Simulation summary

compound & space group & case & theory & remark & result & expt. \\
\hline
trigonal BaSr$_2$S$_3$ & #164 & - & r2SCAN & - & shear modulus (Hill average) 31.33 GPa; Young's modulus (Hill average) 77.60 GPa; elastic constant C11 87.90 GPa; elastic constant C12 25.95 GPa; elastic constant C13 33.50 GPa & - \\
wurtzite zinc monoselenide & #186 & at a pressure of 1 GPa & PBEsol & - & shear modulus (Hill average) 28.12 GPa; Young's modulus (Hill average) 74.36 GPa; elastic constant C11 109.5 GPa; elastic constant C12 54.61 GPa; elastic constant C13 42.48 GPa & ZnSe (F-43m) at ambient pressure: shear modulus 29.1 GPa; ZnSe (cubic, F-43m) at ambient pressure: Young's modulus 67.2 GPa \\
rhombohedral Sn$_8$SSe$_3$Te$_4$ & #166 & - & PBEsol & - & shear modulus (Hill average) 30.30 GPa; Young's modulus (Hill average) 76.46 GPa; elastic constant C11 93.20 GPa; elastic constant C12 27.50 GPa; elastic constant C13 41.68 GPa; elastic constant C33 73.08 GPa & - \\
monoclinic WTaGe$_2$Si$_2$ & #8 & - & SevenNet-0 (machine-learned potential) & - & shear modulus (Hill average) 53.41 GPa; Young's modulus (Hill average) 145.0 GPa; Poisson's ratio (Hill average) 0.357; longitudinal speed of sound in a polycrystal 4.832 km/s; transverse speed of sound in a polycrystal 2.277 km/s; elastic Debye temperature 307.9 K & - \\
triclinic Ta$_3$CrMo$_2$Co$_3$Pt$_3$ & #2 & - & PET-OMat-S (machine-learned potential) & - & shear modulus (Hill average) 105.5 GPa; Young's modulus (Hill average) 272.6 GPa; highest zone-centre vibration of the computed cell 249.8 cm⁻¹; energy of mixing from TaMoCoPt and TaCrCoPt in the Pmmm structure 7.946 meV/atom; Poisson's ratio (Hill average) 0.292; longitudinal speed of sound in a polycrystal 4.927 km/s & - \\
tetragonal Mn$_2$Bi & #129 & - & r2SCAN & not the ground state; doubtful & shear modulus (Hill average) 27.81 GPa; Young's modulus (Hill average) 70.66 GPa; elastic constant C11 92.00 GPa; elastic constant C12 43.57 GPa; elastic constant C13 26.79 GPa; elastic constant C33 85.91 GPa & - \\
monoclinic Cd$_2$Sn$_2$PAs$_3$ & #5 & - & PET-OMat-S+D3(BJ) (machine-learned potential) & - & shear modulus (Hill average) 23.37 GPa; Young's modulus (Hill average) 61.05 GPa; Poisson's ratio (Hill average) 0.306; longitudinal speed of sound in a polycrystal 3.930 km/s; transverse speed of sound in a polycrystal 2.077 km/s; elastic Debye temperature 229.0 K & - \\
Ba2GaNbO6 & Fm-3m & - & r2SCAN & - & shear modulus (Hill average) 93.49 GPa; Young's modulus (Hill average) 237.0 GPa; elastic constant C11 258.4 GPa; elastic constant C12 125.5 GPa; elastic constant C44 117.5 GPa & - \\
TiRuNiAl & P4mm & - & PET-OMAD-S (machine-learned potential) & - & shear modulus (Hill average) 91.84 GPa; Young's modulus (Hill average) 235.8 GPa; elastic constant C11 299.3 GPa; elastic constant C12 134.5 GPa; elastic constant C13 109.3 GPa; elastic constant C33 330.6 GPa & - \\
Hg3Zn2Se2Te3 & Imm2 & - & SevenNet-0 (machine-learned potential) & - & shear modulus (Hill average) 11.43 GPa; Young's modulus (Hill average) 31.35 GPa; Poisson's ratio (Hill average) 0.371; longitudinal speed of sound in a polycrystal 2.862 km/s; transverse speed of sound in a polycrystal 1.297 km/s; elastic Debye temperature 138.4 K & - \\
tetragonal MgZnSn$_2$As$_4$ & #82 & - & PBEsol & - & shear modulus (Hill average) 25.93 GPa; Young's modulus (Hill average) 67.35 GPa; elastic constant C11 76.88 GPa; elastic constant C12 44.72 GPa; elastic constant C13 44.46 GPa; elastic constant C33 80.78 GPa & - \\
CdSn3S4 & P4/mmm & - & PET-OMat-S (machine-learned potential) & - & shear modulus (Hill average) 23.62 GPa; Young's modulus (Hill average) 61.99 GPa; elastic constant C11 86.88 GPa; elastic constant C12 53.92 GPa; elastic constant C13 22.89 GPa; elastic constant C33 121.9 GPa & - \\
monoclinic Al$_3$GaO$_6$ & #8 & - & PBEsol & - & shear modulus (Hill average) 93.42 GPa; Young's modulus (Hill average) 240.3 GPa; highest zone-centre vibration of the computed cell 800.4 cm⁻¹; energy of mixing from Ga2O3 and Al2O3 in the C2/m structure 16.32 meV/atom; Poisson's ratio (Hill average) 0.286; longitudinal speed of sound in a polycrystal 8.623 km/s & - \\
tetragonal MnAg$_8$ & #139 & - & SevenNet-l3i5 (machine-learned potential) & not the ground state & shear modulus (Hill average) 22.80 GPa; Young's modulus (Hill average) 63.55 GPa; elastic constant C11 139.0 GPa; elastic constant C12 69.90 GPa; elastic constant C13 89.78 GPa; elastic constant C33 117.8 GPa & - \\
orthorhombic strontium metaniobate (SrNb$_2$O$_6$) & #55 & - & PBEsol & - & shear modulus (Hill average) 55.60 GPa; Young's modulus (Hill average) 145.0 GPa; highest zone-centre vibration of the computed cell 851.0 cm⁻¹; Poisson's ratio (Hill average) 0.304; longitudinal speed of sound in a polycrystal 6.190 km/s; transverse speed of sound in a polycrystal 3.284 km/s & - \\
TiIrP & F-43m & - & PET-OMAD-S (machine-learned potential) & - & shear modulus (Hill average) 57.12 GPa; Young's modulus (Hill average) 155.4 GPa; elastic constant C11 230.1 GPa; elastic constant C12 162.1 GPa; elastic constant C44 80.86 GPa; Poisson's ratio (Hill average) 0.360 & - \\